| Crystal | Symmetry | System | Method | Result | lab value |
|---|---|---|---|---|---|
| PbTa$_{3}$C$_{2}$Ge$_{2}$ | Cmm2, orthorhombic | - | r2SCAN | ρ 9.569 g/cm3; average nearest-neighbor distance ⟨d$_{NN}$⟩ 2.257 Å; lattice parameter along the a axis 6.401 Å; unit cell dimension b 8.728 Å; unit-cell parameter c 5.711 Å; average distance from the Ta site to its 2 nearest neighbors 2.027 Å | - |
| ordered ZnSe$_{0.5}$S$_{0.5}$ | P3m1, trigonal | ordered, space group P3m1, 12% unlike pairs | PBEsol | ρ 4.825 g/cm3; average nearest-neighbor distance ⟨d$_{NN}$⟩ 2.365 Å; lattice parameter along the a axis 3.885 Å; unit-cell parameter c 25.47 Å | - |
| Li$_{2}$AuBi | Fm$\bar{3}$m, cubic | - | LDA | ρ 10.34 g/cm3; average nearest-neighbor distance ⟨d$_{NN}$⟩ 2.798 Å; lattice parameter along the a axis 6.462 Å; average distance from the Au site to its 8 nearest neighbors 2.798 Å | - |
| B2 ScCd | Pm$\bar{3}$m, cubic | - | PBE | ρ 5.916 g/cm3; average nearest-neighbor distance ⟨d$_{NN}$⟩ 3.061 Å; lattice parameter along the a axis 3.535 Å; average distance from the Cd site to its 8 nearest neighbors 3.061 Å | a = 3.513 Å (CsCl type, 298 K) |
| KYZr$_{2}$O$_{6}$ | P4/mmm, tetragonal | - | PBEsol | ρ 4.984 g/cm3; average nearest-neighbor distance ⟨d$_{NN}$⟩ 2.194 Å; lattice parameter along the a axis 4.055 Å; unit-cell parameter c 8.236 Å; average distance from the Y site to its 12 nearest neighbors 2.715 Å | - |
| HfMoSi | Ima2, orthorhombic | - | PBEsol | ρ 10.45 g/cm3; average nearest-neighbor distance ⟨d$_{NN}$⟩ 2.595 Å; lattice parameter along the a axis 5.063 Å; unit cell dimension b 6.226 Å; unit-cell parameter c 6.098 Å; average distance from the Mo site to its 4 nearest neighbors 2.597 Å | - |
| Cs2TlBiBr6 | Fm-3m | -0.75% biaxial strain in the (001) plane | PBE | ρ 4.413 g/cm3; average nearest-neighbor distance ⟨d$_{NN}$⟩ 3.171 Å; shortest center-to-vertex distance in the Cs coordination polyhedron 4.244 Å; maximum first-shell Cs–neighbour separation r$_{max}$ 4.264 Å; (001) out-of-plane strain 0.214 % | - |
| Hf2SnO6 | Immm | - | r2SCAN | ρ 9.822 g/cm3; average nearest-neighbor distance ⟨d$_{NN}$⟩ 2.176 Å; lattice parameter along the a axis 3.539 Å; unit cell dimension b 5.052 Å; unit-cell parameter c 10.81 Å; average distance from the Sn site to its 8 nearest neighbors 2.190 Å | - |